Simulation summary

Compound  Symmetry  Functional  Remark  Result
Ag2MgS4Si  Pmn21, no. 31  AM05  -  hole effective mass (harmonic mean over directions) 1.010 m_e
Rb2ThSnS4  P2/m  HISS+SOC  doubtful  hole effective mass (harmonic mean over directions) 0.510 m_e
SrTaNO2  I4cm  HSE06  -  hole effective mass (harmonic mean over directions) 0.495 m_e; G_VRH 103.0 GPa; E_VRH 248.6 GPa; stiffness matrix element C11 310.4 GPa; stiffness matrix element C12 88.40 GPa; stiffness matrix element C13 88.53 GPa
Rb2ZrClI4Br  I4mm  r2SCAN  doubtful  hole effective mass (harmonic mean over directions) 0.874 m_e
AlCrSe3  Cmc21, no. 36  rVV10  -  hole effective mass (harmonic mean over directions) 0.591 m_e; G_VRH 19.50 GPa; E_VRH 50.39 GPa; highest spin magnetic moment among all atomic sites 2.942 μB; isotropic Poisson ratio (VRH) 0.292
Cl2FPb  I4/mmm, no. 139  r2SCAN  -  hole effective mass (harmonic mean over directions) 0.553 m_e
Ag2MgSiTe4  I-4, no. 82  r2SCAN+rVV10  -  hole effective mass (harmonic mean over directions) 0.348 m_e
CuO4VZn  Cmcm, no. 63  PBEsol  doubtful  hole effective mass (harmonic mean over directions) 3.474 m_e
AgAuC2N2S2  Pmn21  HISS  -  hole effective mass (harmonic mean over directions) 0.536 m_e; highest Γ-point phonon frequency of the simulation cell 2337 1/cm
BaBi2O6Pd  R3, no. 146  r2SCAN  doubtful: two programs disagree under PBEsol  hole effective mass (harmonic mean over directions) 1.769 m_e
BiF3Fr2H3Rb  Fmm2, no. 42  N12  -  hole effective mass (harmonic mean over directions) 1.099 m_e
ordered Mg0.25Cd0.5Zn0.25Te  R3m, no. 160  rVV10+U  -  hole effective mass (harmonic mean over directions) 0.183 m_e
BaCsHgSb  F-43m, no. 216  vdW-DF3-opt2  -  hole effective mass (harmonic mean over directions) 0.366 m_e; G_VRH 12.80 GPa; E_VRH 32.37 GPa; stiffness matrix element C11 35.19 GPa; stiffness matrix element C12 16.76 GPa
FInSe  P63mc, no. 186  r2SCAN  -  hole effective mass (harmonic mean over directions) 0.178 m_e
O8PbSrV2  P-3, no. 147  LDA+U  doubtful  hole effective mass (harmonic mean over directions) 2.960 m_e
N2OZr2  I4/mmm, no. 139  PBEsol  doubtful  hole effective mass (harmonic mean over directions) 0.743 m_e
CaO8W2Zn  I-4, no. 82  r2SCAN  doubtful  hole effective mass (harmonic mean over directions) 2.053 m_e
CK3N4NaSi  Cm, no. 8  HSE06  doubtful  hole effective mass (harmonic mean over directions) 3.712 m_e
Mg3Cd2ZnO6  Amm2  r2SCAN+rVV10  -  hole effective mass (harmonic mean over directions) 1.996 m_e; G_VRH 43.05 GPa; E_VRH 116.9 GPa; isotropic Poisson ratio (VRH) 0.357; longitudinal wave velocity of the polycrystalline aggregate 6.143 km s⁻¹
Ge2PbPt3Ti3  I-4m2, no. 119  PBEsol  -  hole effective mass (harmonic mean over directions) 0.621 m_e; G_VRH 57.56 GPa; E_VRH 153.7 GPa; stiffness matrix element C11 243.0 GPa; stiffness matrix element C12 95.66 GPa
NaLuAs2O7  C2  PBEsol  doubtful  hole effective mass (harmonic mean over directions) 4.036 m_e
ClS2SbSr  C2/m, no. 12  r2SCAN  -  hole effective mass (harmonic mean over directions) 2.374 m_e
half-Heusler HfIrSb  F-43m  LAK  -  hole effective mass (harmonic mean over directions) 0.276 m_e
Cu2S2SeSi  Imm2, no. 44  r2SCAN  doubtful  hole effective mass (harmonic mean over directions) 1.098 m_e
O2SSb2  Pnnm, no. 58  r2SCAN  -  hole effective mass (harmonic mean over directions) 0.671 m_e; highest Γ-point phonon frequency of the simulation cell 634.1 1/cm
Lu2TiO5  C2/c  r2SCAN+rVV10  doubtful  hole effective mass (harmonic mean over directions) 3.526 m_e
YTi2TaO8  I-4m2  LDA  -  hole effective mass (harmonic mean over directions) 4.208 m_e
ordered AgAl0.5Ga0.5S2  I-4, no. 82  PBEsol  -  hole effective mass (harmonic mean over directions) 0.525 m_e; G_VRH 21.32 GPa; E_VRH 58.32 GPa; highest Γ-point phonon frequency of the simulation cell 425.8 1/cm; ΔE_mix vs. I-42d AgGaS2 and I-42d AgAlS2 1.342 meV atom⁻¹; isotropic Poisson ratio (VRH) 0.368
MgZn5Te6  P3m1  LDA  -  hole effective mass (harmonic mean over directions) 0.265 m_e
HfTiS4  Pmn21  HSE06  -  hole effective mass (harmonic mean over directions) 0.881 m_e
Cs2GeHgS4  C2, no. 5  r2SCAN  doubtful: two programs disagree under PBEsol  hole effective mass (harmonic mean over directions) 2.802 m_e
ordered LiSn0.5Ge0.5SeS  Cm, no. 8  BEEF-vdW  doubtful  hole effective mass (harmonic mean over directions) 0.510 m_e